Relaxed structures from a DFT study of the step Ge2H6(g) → Ge2H5* + H* (at the two atoms of one dimer (bare Si and bare Ge)) on otherwise H-covered Si(001)-2×1

They can include metastable forms, forms that only their symmetry keeps from distorting, and reference structures, such as a clean host or a free molecule. Many lattices were held, and may come from another functional. Learned potentials proposed many of the starting structures, and made any amorphous part.

A slab (3 Ge, 52 H and 111 Si atoms), relaxed in r2SCAN+rVV10 with the first 64 atoms held:
166
Lattice="15.3748 0 0 0 15.3748 0 0 0 23" pbc="T T F"
H 1.922 0.789 4.75
H 5.766 0.789 4.75
H 9.609 0.789 4.75
H 13.453 0.789 4.75
H 1.922 3.055 4.75
H 5.766 3.055 4.75
H 9.609 3.055 4.75
H 13.453 3.055 4.75
H 1.922 4.633 4.75
H 5.766 4.633 4.75
H 9.609 4.633 4.75
H 13.453 4.633 4.75
H 1.922 6.899 4.75
H 5.766 6.899 4.75
H 9.609 6.899 4.75
H 13.453 6.899 4.75
H 1.922 8.476 4.75
H 5.766 8.476 4.75
H 9.609 8.476 4.75
H 13.453 8.476 4.75
H 1.922 10.742 4.75
H 5.766 10.742 4.75
H 9.609 10.742 4.75
H 13.453 10.742 4.75
H 1.922 12.32 4.75
H 5.766 12.32 4.75
H 9.609 12.32 4.75
H 13.453 12.32 4.75
H 1.922 14.586 4.75
H 5.766 14.586 4.75
H 9.609 14.586 4.75
H 13.453 14.586 4.75
Si 1.922 1.922 5.718
Si 5.766 1.922 5.718
Si 9.609 1.922 5.718
Si 13.453 1.922 5.718
Si 1.922 5.766 5.718
Si 5.766 5.766 5.718
Si 9.609 5.766 5.718
Si 13.453 5.766 5.718
Si 1.922 9.609 5.718
Si 5.766 9.609 5.718
Si 9.609 9.609 5.718
Si 13.453 9.609 5.718
Si 1.922 13.453 5.718
Si 5.766 13.453 5.718
Si 9.609 13.453 5.718
Si 13.453 13.453 5.718
Si 0 1.922 7.077
Si 3.844 1.922 7.077
Si 7.687 1.922 7.077
Si 11.531 1.922 7.077
Si 0 5.766 7.077
Si 3.844 5.766 7.077
Si 7.687 5.766 7.077
Si 11.531 5.766 7.077
Si 0 9.609 7.077
Si 3.844 9.609 7.077
Si 7.687 9.609 7.077
Si 11.531 9.609 7.077
Si 0 13.453 7.077
Si 3.844 13.453 7.077
Si 7.687 13.453 7.077
Si 11.531 13.453 7.077
Si 3.877 0.001 8.431
Si 7.655 0.001 8.43
Si 11.565 0 8.432
Si 15.342 0 8.431
Si 3.876 3.843 8.431
Si 7.652 3.843 8.43
Si 11.563 3.844 8.432
Si 15.342 3.843 8.431
Si 3.876 7.688 8.433
Si 7.657 7.688 8.433
Si 11.565 7.688 8.434
Si 15.341 7.688 8.434
Si 3.876 11.531 8.432
Si 7.656 11.531 8.432
Si 11.564 11.53 8.434
Si 15.342 11.531 8.433
Si 1.923 0.002 9.702
Si 9.609 0 9.701
Si 1.921 3.844 9.704
Si 9.605 3.841 9.701
Si 1.921 7.69 9.707
Si 9.612 7.688 9.708
Si 1.921 11.531 9.705
Si 9.609 11.528 9.708
Si 5.766 0.003 9.868
Si 13.455 -0.001 9.873
Si 5.764 3.842 9.87
Si 13.454 3.842 9.871
Si 5.767 7.686 9.871
Si 13.453 7.69 9.877
Si 5.766 11.531 9.869
Si 13.454 11.53 9.875
Si 1.922 1.923 11.017
Si 9.609 1.92 11.015
Si 1.922 5.766 11.017
Si 9.606 5.762 11.014
Si 1.919 9.611 11.023
Si 9.614 9.607 11.027
Si 1.924 13.455 11.014
Si 9.609 13.454 11.014
Si 5.766 1.922 11.272
Si 13.454 1.921 11.273
Si 5.765 5.763 11.27
Si 13.455 5.763 11.271
Si 5.767 9.609 11.268
Si 13.456 9.613 11.283
Si 5.768 13.456 11.265
Si 13.456 13.453 11.274
Si 0.111 1.923 12.511
Si 3.734 1.923 12.509
Si 7.798 1.921 12.509
Si 11.421 1.916 12.507
Si 11.42 5.744 12.494
Si 0.11 5.765 12.509
Si 3.734 5.765 12.508
Si 7.795 5.761 12.509
Si 0.112 9.615 12.527
Si 3.739 9.609 12.507
Si 7.794 9.609 12.511
Si 11.425 9.626 12.519
Si 0.115 13.455 12.509
Si 3.74 13.458 12.503
Si 7.796 13.456 12.504
Si 11.421 13.459 12.506
Si 0.721 0.001 13.728
Si 3.128 0 13.726
Si 8.405 0 13.726
Si 10.812 0 13.727
Si 0.718 3.845 13.729
Si 3.125 3.844 13.728
Si 8.408 3.841 13.728
Si 10.815 3.835 13.724
Si 0.723 7.684 13.729
Si 3.13 7.687 13.726
Si 8.373 7.684 13.733
Si 0.74 11.543 13.731
Si 3.143 11.536 13.72
Si 8.398 11.535 13.723
Si 10.802 11.546 13.724
Ge 10.823 7.676 13.785
H 3.664 -0.001 15.119
H 11.347 -0.001 15.12
H 0.184 3.846 15.122
H 3.66 3.845 15.121
H 7.875 3.84 15.122
H 11.35 3.837 15.117
H 0.195 7.665 15.126
H 3.664 7.687 15.12
H 7.831 7.682 15.124
H 13.684 9.968 15.118
H 3.677 11.538 15.113
H 7.866 11.539 15.118
H 0.237 11.571 15.135
H 11.315 11.564 15.125
H 0.187 15.373 15.122
H 7.87 15.372 15.12
Ge 11.766 7.537 16.022
H 12.582 6.24 16.102
Ge 13.207 9.416 16.464
H 10.649 7.443 17.067
H 12.46 10.525 17.202
H 14.431 9.008 17.283

A slab (3 Ge, 52 H and 111 Si atoms), relaxed in rev-vdW-DF2 with the first 64 atoms held:
166
Lattice="15.3748 0 0 0 15.3748 0 0 0 23" pbc="T T F"
H 1.922 0.789 4.75
H 5.766 0.789 4.75
H 9.609 0.789 4.75
H 13.453 0.789 4.75
H 1.922 3.055 4.75
H 5.766 3.055 4.75
H 9.609 3.055 4.75
H 13.453 3.055 4.75
H 1.922 4.633 4.75
H 5.766 4.633 4.75
H 9.609 4.633 4.75
H 13.453 4.633 4.75
H 1.922 6.899 4.75
H 5.766 6.899 4.75
H 9.609 6.899 4.75
H 13.453 6.899 4.75
H 1.922 8.476 4.75
H 5.766 8.476 4.75
H 9.609 8.476 4.75
H 13.453 8.476 4.75
H 1.922 10.742 4.75
H 5.766 10.742 4.75
H 9.609 10.742 4.75
H 13.453 10.742 4.75
H 1.922 12.32 4.75
H 5.766 12.32 4.75
H 9.609 12.32 4.75
H 13.453 12.32 4.75
H 1.922 14.586 4.75
H 5.766 14.586 4.75
H 9.609 14.586 4.75
H 13.453 14.586 4.75
Si 1.922 1.922 5.718
Si 5.766 1.922 5.718
Si 9.609 1.922 5.718
Si 13.453 1.922 5.718
Si 1.922 5.766 5.718
Si 5.766 5.766 5.718
Si 9.609 5.766 5.718
Si 13.453 5.766 5.718
Si 1.922 9.609 5.718
Si 5.766 9.609 5.718
Si 9.609 9.609 5.718
Si 13.453 9.609 5.718
Si 1.922 13.453 5.718
Si 5.766 13.453 5.718
Si 9.609 13.453 5.718
Si 13.453 13.453 5.718
Si 0 1.922 7.077
Si 3.844 1.922 7.077
Si 7.687 1.922 7.077
Si 11.531 1.922 7.077
Si 0 5.766 7.077
Si 3.844 5.766 7.077
Si 7.687 5.766 7.077
Si 11.531 5.766 7.077
Si 0 9.609 7.077
Si 3.844 9.609 7.077
Si 7.687 9.609 7.077
Si 11.531 9.609 7.077
Si 0 13.453 7.077
Si 3.844 13.453 7.077
Si 7.687 13.453 7.077
Si 11.531 13.453 7.077
Si 3.876 0.001 8.442
Si 7.654 0.001 8.441
Si 11.565 0 8.443
Si 15.342 0 8.443
Si 3.875 3.843 8.442
Si 7.652 3.842 8.441
Si 11.562 3.844 8.444
Si 15.342 3.843 8.442
Si 3.875 7.688 8.444
Si 7.657 7.688 8.444
Si 11.565 7.688 8.446
Si 15.341 7.688 8.445
Si 3.875 11.531 8.443
Si 7.656 11.531 8.443
Si 11.564 11.53 8.446
Si 15.342 11.531 8.444
Si 1.922 0.001 9.725
Si 9.608 0 9.723
Si 1.921 3.844 9.725
Si 9.605 3.841 9.723
Si 1.92 7.69 9.73
Si 9.611 7.688 9.731
Si 1.921 11.53 9.729
Si 9.609 11.527 9.731
Si 5.766 0.002 9.887
Si 13.454 -0.001 9.891
Si 5.764 3.842 9.888
Si 13.453 3.843 9.89
Si 5.766 7.686 9.889
Si 13.453 7.692 9.898
Si 5.765 11.532 9.888
Si 13.454 11.53 9.895
Si 9.608 1.92 11.048
Si 1.922 5.765 11.049
Si 9.604 5.762 11.048
Si 1.925 13.455 11.048
Si 9.608 13.454 11.047
Si 1.921 1.922 11.051
Si 1.918 9.611 11.059
Si 9.614 9.606 11.063
Si 5.765 1.922 11.298
Si 13.453 1.921 11.299
Si 5.764 5.762 11.296
Si 13.454 5.764 11.299
Si 5.766 9.609 11.294
Si 13.456 9.613 11.314
Si 5.767 13.457 11.293
Si 13.456 13.453 11.301
Si 3.737 1.923 12.55
Si 7.793 1.921 12.549
Si 11.424 1.916 12.547
Si 11.421 5.743 12.535
Si 0.107 5.765 12.549
Si 3.738 5.764 12.548
Si 3.743 9.609 12.547
Si 0.112 13.455 12.55
Si 3.743 13.459 12.544
Si 7.792 13.457 12.545
Si 11.423 13.46 12.545
Si 0.107 1.923 12.552
Si 7.789 5.76 12.55
Si 0.109 9.616 12.572
Si 7.788 9.61 12.552
Si 11.427 9.626 12.565
Si 0.716 0.001 13.781
Si 3.133 0.001 13.78
Si 8.4 0 13.78
Si 10.816 0 13.78
Si 0.713 3.845 13.782
Si 3.13 3.844 13.781
Si 8.402 3.841 13.781
Si 10.818 3.833 13.776
Si 0.723 7.682 13.781
Si 3.139 7.687 13.778
Si 8.359 7.685 13.787
Ge 10.822 7.674 13.847
Si 0.739 11.545 13.786
Si 3.151 11.536 13.774
Si 8.39 11.536 13.776
Si 10.803 11.55 13.777
H 3.68 0 15.182
H 11.365 -0.002 15.182
H 0.166 3.847 15.185
H 3.677 3.845 15.183
H 7.857 3.84 15.185
H 11.364 3.834 15.178
H 0.191 7.656 15.189
H 3.684 7.686 15.182
H 7.803 7.681 15.187
H 13.693 9.968 15.152
H 3.698 11.538 15.176
H 7.847 11.539 15.18
H 0.229 11.578 15.2
H 11.322 11.575 15.187
H 0.17 15.373 15.184
H 7.852 15.372 15.182
Ge 11.782 7.527 16.095
H 12.603 6.217 16.167
Ge 13.23 9.425 16.52
H 10.658 7.43 17.151
H 14.476 9.029 17.335
H 12.475 10.548 17.254

A slab (3 Ge, 52 H and 111 Si atoms), relaxed in PBEsol with the first 64 atoms held:
166
Lattice="15.3748 0 0 0 15.3748 0 0 0 23" pbc="T T F"
H 1.922 0.789 4.75
H 5.766 0.789 4.75
H 9.609 0.789 4.75
H 13.453 0.789 4.75
H 1.922 3.055 4.75
H 5.766 3.055 4.75
H 9.609 3.055 4.75
H 13.453 3.055 4.75
H 1.922 4.633 4.75
H 5.766 4.633 4.75
H 9.609 4.633 4.75
H 13.453 4.633 4.75
H 1.922 6.899 4.75
H 5.766 6.899 4.75
H 9.609 6.899 4.75
H 13.453 6.899 4.75
H 1.922 8.476 4.75
H 5.766 8.476 4.75
H 9.609 8.476 4.75
H 13.453 8.476 4.75
H 1.922 10.742 4.75
H 5.766 10.742 4.75
H 9.609 10.742 4.75
H 13.453 10.742 4.75
H 1.922 12.32 4.75
H 5.766 12.32 4.75
H 9.609 12.32 4.75
H 13.453 12.32 4.75
H 1.922 14.586 4.75
H 5.766 14.586 4.75
H 9.609 14.586 4.75
H 13.453 14.586 4.75
Si 1.922 1.922 5.718
Si 5.766 1.922 5.718
Si 9.609 1.922 5.718
Si 13.453 1.922 5.718
Si 1.922 5.766 5.718
Si 5.766 5.766 5.718
Si 9.609 5.766 5.718
Si 13.453 5.766 5.718
Si 1.922 9.609 5.718
Si 5.766 9.609 5.718
Si 9.609 9.609 5.718
Si 13.453 9.609 5.718
Si 1.922 13.453 5.718
Si 5.766 13.453 5.718
Si 9.609 13.453 5.718
Si 13.453 13.453 5.718
Si 0 1.922 7.077
Si 3.844 1.922 7.077
Si 7.687 1.922 7.077
Si 11.531 1.922 7.077
Si 0 5.766 7.077
Si 3.844 5.766 7.077
Si 7.687 5.766 7.077
Si 11.531 5.766 7.077
Si 0 9.609 7.077
Si 3.844 9.609 7.077
Si 7.687 9.609 7.077
Si 11.531 9.609 7.077
Si 0 13.453 7.077
Si 3.844 13.453 7.077
Si 7.687 13.453 7.077
Si 11.531 13.453 7.077
Si 3.879 0.001 8.431
Si 7.653 0.001 8.43
Si 11.567 0 8.432
Si 15.341 0 8.432
Si 3.878 3.843 8.431
Si 7.651 3.843 8.43
Si 11.565 3.844 8.433
Si 15.34 3.843 8.431
Si 3.878 7.688 8.433
Si 7.655 7.688 8.433
Si 11.567 7.688 8.434
Si 15.339 7.688 8.434
Si 3.878 11.531 8.432
Si 7.654 11.531 8.433
Si 11.565 11.53 8.434
Si 15.34 11.531 8.433
Si 1.923 0.002 9.701
Si 9.609 0 9.7
Si 1.921 3.844 9.703
Si 9.606 3.841 9.701
Si 1.921 7.69 9.705
Si 9.612 7.688 9.707
Si 1.922 11.53 9.705
Si 9.61 11.527 9.708
Si 5.767 0.003 9.871
Si 13.455 0 9.874
Si 5.764 3.842 9.872
Si 13.453 3.842 9.873
Si 5.767 7.686 9.873
Si 13.453 7.69 9.878
Si 5.766 11.531 9.872
Si 13.453 11.53 9.876
Si 1.922 1.923 11.019
Si 9.609 1.92 11.017
Si 1.922 5.766 11.018
Si 9.606 5.763 11.016
Si 1.919 9.611 11.025
Si 9.615 9.606 11.03
Si 1.924 13.455 11.016
Si 9.609 13.453 11.016
Si 5.766 1.922 11.272
Si 13.454 1.921 11.273
Si 5.765 5.763 11.27
Si 13.454 5.764 11.271
Si 5.768 9.609 11.269
Si 13.455 9.612 11.282
Si 5.768 13.456 11.266
Si 13.455 13.453 11.273
Si 0.11 1.923 12.51
Si 3.735 1.923 12.509
Si 7.797 1.921 12.508
Si 11.423 1.917 12.507
Si 11.42 5.747 12.496
Si 0.11 5.765 12.508
Si 3.735 5.765 12.508
Si 7.794 5.762 12.509
Si 0.109 9.614 12.525
Si 3.739 9.609 12.506
Si 7.794 9.609 12.512
Si 11.427 9.622 12.522
Si 0.113 13.456 12.507
Si 3.74 13.457 12.503
Si 7.796 13.456 12.504
Si 11.422 13.459 12.505
Si 0.725 0.001 13.723
Si 3.124 0.001 13.722
Si 8.409 0 13.722
Si 10.808 0 13.723
Si 0.723 3.844 13.724
Si 3.123 3.844 13.724
Si 8.412 3.841 13.723
Si 10.812 3.835 13.719
Si 0.726 7.685 13.724
Si 3.126 7.688 13.722
Si 8.378 7.685 13.73
Si 0.739 11.541 13.725
Si 3.136 11.535 13.717
Si 8.403 11.536 13.72
Si 10.802 11.545 13.722
Ge 10.821 7.676 13.792
H 3.659 0 15.13
H 11.344 -0.001 15.131
H 0.189 3.845 15.133
H 3.657 3.845 15.132
H 7.879 3.84 15.132
H 11.347 3.841 15.128
H 0.196 7.672 15.136
H 3.659 7.687 15.131
H 7.834 7.681 15.135
H 13.726 9.935 15.096
H 3.67 11.537 15.125
H 7.871 11.539 15.13
H 0.228 11.563 15.142
H 11.321 11.557 15.137
H 0.191 15.373 15.132
H 7.874 15.372 15.131
Ge 11.753 7.546 16.033
H 12.549 6.229 16.128
Ge 13.216 9.41 16.451
H 10.626 7.484 17.079
H 12.467 10.545 17.162
H 14.427 8.995 17.299
